## PRbZn (space group P6₃/mmc), (112̄0) face, 8.1 Å slab
DFT-r2SCAN results
electron affinity: 1.88 eV